parallel bilayer of GaS on H-MoTe2 midway between AbA BccB and AbA CaaC stacking, site order bottom to top, uppercase = anion, coherently strained layers
functional: rev-vdW-DF2
remark: not checked against measurements; sensitive to the choice of valence shells
energy relative to AbA BccB stacking: 21.54 meV per unit cell
vdW gap d_vdW (atomic plane to atomic plane): 3.433 Å

parallel bilayer of GaSe-type AlS on H-MoTe2 in AbA AbbA stacking, site order bottom to top, uppercase = anion, coherently strained layers
functional: HSE06-D3(BJ) on r²SCAN+rVV10 geometries
remark: not checked against measurements; sensitive to the layer spacing, which this method didn't relax
energy relative to AbA BccB stacking: 113.25 meV per unit cell